Simulation summary

At the r²SCAN level, the (11-1) surface of titanium tin oxide (TiSn9O20) (C2/m) (5 O termination above 5 Sn and, on the other side, 5 O termination above TiSn4) shows a γ_avg of 1.39 J/m² and an average of the principal surface stresses (mean of both faces, tension positive) of 1.7 N/m.

At the r²SCAN+rVV10 level, the (20-1) surface of Ba2SrCaSe4 (P2/m) (ending in half a plane of Ba over Se, from the bulk band edges) shows an E_vac − E_CBM of 1.6 eV.

At the r²SCAN with HSE06 band edges level, a vacant O site in Mo2YSbO9 (C2/c) (site 8f at 0.08 0.01 0.9) shows an unpaired electron number in the q = +2 state of 0.00, an unpaired electron number in the q = +1 state of 1, an unpaired electron number in the q = 0 state of 0.00 and an unpaired electron number in the q = -1 state of 1.

According to r²SCAN+U on a learned potential's paths, Sr diffusion via vacancies in SrMn3P3O12 (Imma) (ion charge: 2, path: the easiest that leads in all three directions) has a migration barrier Em for 3D percolation of 2.58 eV.

At the r²SCAN with HSE06 band edges level, Li at the Ca position in scheelite-type calcium selenate shows a (0/-) CTL above the VBM of 1.49 eV and a (0/-) CTL below the CBM of 4.28 eV.

At the r²SCAN level, the (21-31) surface of yttrium zirconium oxide (Y3ZrO6) (R-3) (O termination above Zr, from the bulk band edges) shows an E_vac − E_VBM of 2.8 eV.

According to r²SCAN with HSE06 band edges, S at the O position in CaP2O6 (calcium metaphosphate) (Cc) (site 4a at 0.32 0.4 0.37, in the growth that favours it most) (remark: further charges may be stable) has a formation energy with the Fermi level at midgap of 1.10 eV.

At the r²SCAN with HSE06 band edges level, Cr at the Y position in YSeO3F (P21/m) (in the growth that favours it most) shows a formation energy with the Fermi level at midgap of 1.30 eV.

According to r²SCAN+rVV10, the CsNH4O(010) surface (P21/c) (H termination above NH, from the bulk band edges) has an E_vac − E_VBM of 4.8 eV.

At the r²SCAN level, the (20-1) surface of Cu2TiS3 (C2/m) (ending in S over S and Ti) shows an isotropic surface stress f (tensile positive) of 0.8 N/m.

At the HSE level, a Sc interstitial in ScPSe3S (P-1) (remark: further charges may be stable) shows a (3+/+) CTL above the VBM of 0.85 eV and a (3+/+) CTL below the CBM of 1.15 eV.

At the HSE level, C22H18CoN2O10 (P-1) shows a calculated single-layer band gap of 2.61 eV.

According to r²SCAN+rVV10 with HSE06 band edges, Nb on Zr's site in 1T-ZrS2 (P-3m1) has an unpaired electron number in the q = +1 state of 0.00, an unpaired electron number in the q = 0 state of 1 and an unpaired electron number in the q = -1 state of 2.

At the r²SCAN+rVV10 level, the C5H6N3NaO7(100) surface (P21/m) (2 H termination above H2O4, from the bulk band edges) shows an E_vac − E_CBM of 3.9 eV.

At the HSE level, the chalcopyrite BeGeN2(110) surface (BeGeN2 termination above BeGeN2, from the bulk band edges) shows an E_vac − E_VBM of 7.0 eV.

At the HSE level, N at the O position in RbH2PO3 (rubidium dihydrogen phosphite) (P21/c) (site 4e at 0.33 0.13 0.76) (remark: further charges may be stable) shows a (3+/+) CTL above the VBM of 0.74 eV, a (3+/+) CTL below the CBM of 7.36 eV, a (+/-) CTL above the VBM of 3.59 eV and a (+/-) CTL below the CBM of 4.51 eV.

At the r²SCAN level, the (011) surface of lanthanum nickel rhodium germanide (La2NiRhGe4) (Amm2) (La termination above Ge and Rh) shows an E_vac − EF of 3.0 eV.

According to r²SCAN+rVV10 with HSE06 band edges, a vacant Sb site in ScCuSb2S5 (Cmc21) (site 4a at 0 0.35 0.78) (remark: further charges may be stable) has a (+/-) CTL above the VBM of 0.31 eV, a (+/-) CTL below the CBM of 1.27 eV, a (-/3-) CTL above the VBM of 0.68 eV and a (-/3-) CTL below the CBM of 0.90 eV.

At the r²SCAN+rVV10 with HSE06 band edges level, a Se-on-Cd antisite defect in ordered CdSe0.5S0.5 (P-4m2) (remark: further charges may be stable) shows a ZPL energy for electron capture by the +1 charge state of 1.25 eV, a relaxation energy for electron capture in charge state +1 of 0.57 eV, an average vibrational quantum for electron capture by a centre of charge +1 of 20 meV, a lower bound to the Huang-Rhys S factor for electron capture at a centre in charge state +1 of 28.2, a classical NMP barrier (e⁻ capture, initial charge state +1) of 0.20 eV and an emission peak energy for radiative electron capture in charge state +1 of 0.68 eV.

According to r²SCAN, the beta-beryllium nitride(10-10) surface (Be2N termination above Be2N2) has a surface energy of 1.6 J/m².

At the RPA+ on HSE06's orbitals level, diffusion of interstitial Au in bixbyite indium(III) oxide (q = +1) (remark: this method missed its lab check) shows a 3D migration barrier of 0.97 eV.

At the HSE level, a pair made of C at the Al position and C at the Al position in alpha-aluminum oxide (R-3c) (remark: C_Al–C_Al(-6) may not be converged) shows a net magnetic moment of the defect with charge -6 of 0 μB.

At the r²SCAN+rVV10 with HSE06 band edges level, Ni at the Zn position in ordered ZnTe0.5Se0.5 (P-4m2) shows a (0/-) CTL above the VBM of 1.44 eV and a (0/-) CTL below the CBM of 0.55 eV.

At the r²SCAN level, the NaMnC3N3(11-20) surface (R-3) (N (out of CN2) termination above C, N, CN (out of CN2), C, Na2Mn2, C and CN2, from the bulk band edges) shows an E_vac − E_CBM of 5.3 eV.